Computed values

CdV₂(P₂O₇)₂ (#2); HSE; maximum absolute site-projected moment within V spheres 1.53 μ_B
Tb6NiBr10 (P-1); r²SCAN+rVV10 (remark: 4f levels left out); formation energy relative to the convex hull 0.0 meV atom⁻¹; theoretical density 5.84 g/cc
yttrium platinum carbide Y₆Pt₂C (#14); r²SCAN; stiffness coefficient c11 116 GPa; stiffness coefficient c12 48.7 GPa; stiffness coefficient c13 50.6 GPa; stiffness coefficient c22 102 GPa; stiffness coefficient c23 60.0 GPa; stiffness coefficient c33 73.7 GPa
lutetium bismuth oxide LuBiO₃ (#148); HSE; calculated bandgap energy 3.70 eV
Nb₉Te₂S₃ (#11); r²SCAN; orbital-resolved DOS at E_F for Nb 4d (eV⁻¹ per Nb atom) 0.63; orbital-resolved DOS at E_F for Te 5s (eV⁻¹ per Te atom) 0.012; orbital-resolved DOS at E_F for Te 5p (eV⁻¹ per Te atom) 0.18; orbital-resolved DOS at E_F for S 3p (eV⁻¹ per S atom) 0.085
rhodium copper antimonide Rh₃Cu₂Sb (#164), Sb-121 Mossbauer data; r²SCAN; isomer shift (IS) at the Sb site relative to InSb 3.13 mm/s; electric quadrupole interaction parameter eQV_zz for antimony -1.06 mm/s; antimony electric field gradient (V_zz) 2.42 ×10²¹ V/m²; asymmetry parameter of the electric field gradient at Sb 0.00
Y₈SnAs₃Te₄ (#166); r²SCAN+rVV10; average volume per atom 27.4 Å^3/atom
calcium yttrium titanium oxide CaY₃Ti₄O₁₂ (#1); r²SCAN+U shifted to the HSE06 gap; calculated absorption onset energy minus bandgap 0.18 eV; direct absorption onset at α = 10 μm⁻¹ 1.90 eV; α_dir(589 nm) 23 per μm; ideal solar cell efficiency η (thickness L = 0.5 μm, direct absorption) 24.1 %
rubidium plutonium fluoride RbPuF₄ (#62); HSE; calculated E_g^dir 3.69 eV
AlSO₂Cl₃ (#2); r²SCAN+rVV10; S quadrupolar coupling constant C_Q (absolute value) 35.2 MHz; highest-frequency S NQR line 17.6 MHz
SrPd₂Ga₅ intermetallic (#71); r²SCAN; free-carrier plasma frequency 5.11 eV; r.m.s. Fermi speed 8.52 ×10⁵ m/s; ρλ 17.0 ×10⁻¹⁶ Ω m²; minimum plasma energy ħω_p 4.35 eV; maximum plasma energy ħω_p 5.68 eV; ρλ along the most favorable axis 14.3 ×10⁻¹⁶ Ω m²
strontium vanadium fluoride SrVF₄ (#15); r²SCAN+U; mean V spin magnetic moment including the spin polarization it induces 3 μ_B
FrCaAsO₄ (#11); r²SCAN; effective mass of electrons 0.42 mₑ
In₅S₅Br (#31); r²SCAN; hole effective mass along [001] 0.60 mₑ; effective hole mass parallel to a 0.73 mₑ; m*_h,b 1.8 mₑ
CoGaV3Se8 (R3m); r²SCAN; effective hole mass parallel to the ab plane 1.6 mₑ; hole effective mass along [001] 7.8 mₑ
MnH2C6O4S (C2/c); r²SCAN+rVV10; ∂E_g/∂p -117 meV/GPa; calculated dE_g/d ln V 2.53 eV; calculated change in the smallest direct energy gap per unit volumetric strain 2.54 eV; logarithmic derivative of the magnetic moment with respect to volume 0.01; bulk modulus of elasticity 21.6 GPa